Computed values

Task: estimate the DFT (r2SCAN) result for an O atom (bonded to 2 In, 1 Ga and 1 Zn; 3.04 Å from the defect) at interstitial H (charge -1; as a hydroxyl; nearest metals Ga at 2.5 Å, In at 2.6 Å, In at 2.9 Å, Ga at 2.9 Å and In at 3.0 Å) in underdense amorphous InGaZnO4 of density 5.24 g/cm³ (remark: not checked against measurements; a learned potential made the glass; metals trap two of the electrons, and in HSE06 such forms are almost never as stable as charge +1; includes a lasting rearrangement of the glass; without the cell's charged background, about 0.2 eV higher per unit of positive charge; with the core hole its sign may differ).
Answer: initial-state O 1s binding-energy shift (relative to its element's mean in the defect-free film) -0.12 eV and initial-state O 1s binding-energy shift (relative to the same atom without the defect) -0.65 eV